Simulation summary

Within hybrid DFT (HSE06), N at the C position next to a C vacancy (NC–VC) in 4H-SiC (h and k C sites, moment 0 μB for q = +1 and 1 μB for q = 0, metastable structure for q = 0) is found to have a (0/+1) thermodynamic transition level above the valence band edge of 2.21 eV and a donor ionization energy (0/+1) of 0.93 eV.

Within G0W0 from r2SCAN + r2SCAN relaxation energies, Sn at the P position (SnP) in InAlP2 in P-4m2, no. 115 (remark: a charge may not be stable; not converged with the cell's size; not checked against measurements) is found to have a (+1/+2) thermodynamic transition level above the valence band edge of 0.02 eV.

Ga at the Al position next to a N vacancy (GaAl–VN) in w-AlN (total magnetization (μB): 0 for q = +1, 1 for q = 0) was studied in DFT (r2SCAN) (remark: this method missed its lab check), where its (0/+1) thermodynamic transition level above the valence band edge equals 3.42 eV and its donor ionization energy (0/+1) equals 1.49 eV.

An As antisite on the Ga site next to a H interstitial defect (As_{Ga}–H_{i}) in zinc-blende GaAs (total magnetization (μB): 1 for q = 0, 0 for q = -1) was studied in hybrid DFT (HSE06) (remark: one charge is never the lowest (negative U)), where its acceptor ionization energy (-1/0) equals 1.08 eV and its (-1/0) thermodynamic transition level below the conduction band edge equals 0.27 eV.